Computed values

Within r²SCAN+rVV10, Ba4Te2SeS in P2/m is found to have a C46 of 10.9 GPa.

Within DFT-r2SCAN, Sc4TiNi5 in P4/mmm is found to have a C11 of 186 GPa, a C12 of 92.7 GPa, a C13 of 97.2 GPa, a C33 of 176 GPa, a C44 of 49.4 GPa and a C66 of 52.2 GPa.

Within DFT-r2SCAN, monoclinic MnAs₄ in C2/m is found to have a C46 of -2.6 GPa.

orthorhombic ScCuSrTeS₂ in Cmcm was studied in DFT-r2SCAN (remark: elastically unstable), where its C44 equals -14.0 GPa, its C55 equals 30.3 GPa and its C66 equals 37.4 GPa.

trigonal UB₁₂H₁₂ in P31c was studied in DFT-r2SCAN, where its C11 equals 51.2 GPa, its C12 equals 19.8 GPa, its C13 equals 10.0 GPa, its C33 equals 60.8 GPa, its C44 equals 18.9 GPa and its C15 equals -1.8 GPa.

Within DFT-r2SCAN, rhombohedral Zr₂CO in R3̄m is found to have a C11 of 380 GPa, a C12 of 131 GPa, a C13 of 133 GPa, a C33 of 335 GPa, a C44 of 128 GPa and a C14 of 23.0 GPa.

Within DFT-r2SCAN, monoclinic FeZrScGe₂ in C2/m is found to have a C46 of 3.4 GPa.

Within DFT-r2SCAN, BaFe2Se4 in I4/m is found to have a C11 of 44.2 GPa, a C12 of 26.0 GPa, a C13 of 10.6 GPa, a C33 of 61.6 GPa, a C44 of 12.8 GPa and a C66 of 20.5 GPa.